Calculated properties

Formula	Case	Theory	Remark	Energy relative to AbA Bc stacking [meV per unit cell]	Perpendicular distance between facing atomic planes of neighbouring layers [Å]
bilayer of boron phosphide on MoSSe (S-Mo-Se from the bottom) in AbA Ab stacking	stacking notation starts at the bottom, capitals mark anions, common in-plane lattice imposed on the layers	rev-vdW-DF2	not checked against measurements; sensitive to the choice of valence shells	46.64	3.681